Simulation summary

orthorhombic ordered SrSn1.5Ge0.5 (#25)
functional: r2SCAN
occupation n_4p per Ge atom: 3.2
Ge 4p-band center vs. E_F (occupied states): -2.63 eV

Ti4GeSiC2 (P-6m2)
functional: r2SCAN
occupation n_3p per Si atom: 2.9
Si 3p-band center vs. E_F (occupied states): -3.22 eV
occupation n_2p per C atom: 3.3
C 2p-band center vs. E_F (occupied states): -3.62 eV

orthorhombic La3Ni3Si2 (#62)
functional: r2SCAN
occupation n_5d per La atom: 2.3
La 5d-band center vs. E_F (occupied states): -2.32 eV
occupation n_4f per La atom: 0.2
La 4f-band center vs. E_F (occupied states): -1.78 eV
occupation n_3d per Ni atom: 8.8
Ni 3d-band center vs. E_F (occupied states): -2.31 eV

tetragonal Zr2TiZnC (#123)
functional: r2SCAN
occupation n_4d per Zr atom: 3.2
Zr 4d-band center vs. E_F (occupied states): -2.14 eV
occupation n_3d per Ti atom: 2.8
Ti 3d-band center vs. E_F (occupied states): -1.81 eV
occupation n_3d per Zn atom: 9.9
Zn 3d-band center vs. E_F (occupied states): -6.83 eV

rhombohedral cesium sodium bismuth chloride (#148)
functional: r2SCAN+rVV10
occupation n_5p per Cs atom: 6.0
barycentre of the filled part of the Cs 5p band referenced to the valence band edge E_v: -6.43 eV
occupation n_6s per Bi atom: 2.0
barycentre of the filled part of the Bi 6s band referenced to the valence band edge E_v: -8.62 eV
occupation n_6p per Bi atom: 1.8
occupation n_3p per Cl atom: 5.6

rhombohedral Ba2GaTaO6 (#166)
functional: r2SCAN
occupation n_5d per Ta atom: 2.4
barycentre of the filled part of the Ta 5d band referenced to the valence band edge E_v: -3.47 eV
occupation n_2p per O atom: 5.1
barycentre of the filled part of the O 2p band referenced to the valence band edge E_v: -1.92 eV

monoclinic Y2MgHfO6 (#14)
functional: r2SCAN
occupation n_4d per Y atom: 1.2
barycentre of the filled part of the Y 4d band referenced to the valence band edge E_v: -2.29 eV
occupation n_5d per Hf atom: 1.7
barycentre of the filled part of the Hf 5d band referenced to the valence band edge E_v: -2.76 eV
occupation n_2p per O atom: 5.0
barycentre of the filled part of the O 2p band referenced to the valence band edge E_v: -1.69 eV

tetragonal La2Cu3ZnGe4 (#115)
functional: r2SCAN
occupation n_3d per Zn atom: 9.9
Zn 3d-band center vs. E_F (occupied states): -7.67 eV
occupation n_4s per Ge atom: 1.5
Ge 4s-band center vs. E_F (occupied states): -8.68 eV
occupation n_4p per Ge atom: 3.1
Ge 4p-band center vs. E_F (occupied states): -3.02 eV

Li2Pb2NpO6 (P-3)
functional: r2SCAN+rVV10
occupation n_6s per Pb atom: 1.7
barycentre of the filled part of the Pb 6s band referenced to the valence band edge E_v: -6.08 eV
occupation n_6p per Pb atom: 1.1
barycentre of the filled part of the Pb 6p band referenced to the valence band edge E_v: -2.86 eV
occupation n_6d per Np atom: 1.7
barycentre of the filled part of the Np 6d band referenced to the valence band edge E_v: -3.61 eV

orthorhombic V6MoCr (#65)
functional: r2SCAN
occupation n_3d per V atom: 4.0
V 3d-band center vs. E_F (occupied states): -1.43 eV
occupation n_4d per Mo atom: 5.5
Mo 4d-band center vs. E_F (occupied states): -2.20 eV
occupation n_3d per Cr atom: 5.2
Cr 3d-band center vs. E_F (occupied states): -1.74 eV

monoclinic PdPaS3 (#14)
functional: r2SCAN
occupation n_4d per Pd atom: 8.9
barycentre of the filled part of the Pd 4d band referenced to the valence band edge E_v: -3.37 eV
occupation n_6d per Pa atom: 2.6
occupation n_5f per Pa atom: 1.7
barycentre of the filled part of the Pa 5f band referenced to the valence band edge E_v: -2.04 eV
occupation n_3p per S atom: 4.3

Co2ZnSn (Fm-3m)
functional: r2SCAN
occupation n_3d per Co atom: 8.1
Co 3d-band center vs. E_F (occupied states): -1.65 eV
occupation n_3d per Zn atom: 10
Zn 3d-band center vs. E_F (occupied states): -7.51 eV
occupation n_5s per Sn atom: 1.4
Sn 5s-band center vs. E_F (occupied states): -8.75 eV